CrCuF6Sr (P-31c) by PBE+U → magnetic moment per atom 0.33 Bohr magnetons per atom
Au4CoIn2Sn (Pmm2), on the lattice of Au4AgIn2Sn by GGA-PBE → magnetic moment per atom 0.25 Bohr magnetons per atom
CMn2Pt3 (P4_332) by GGA-PBE → magnetic moment per atom 0.00 Bohr magnetons per atom
PtTe4Ti (P2/m) by r²SCAN → magnetic moment per atom 0.04 Bohr magnetons per atom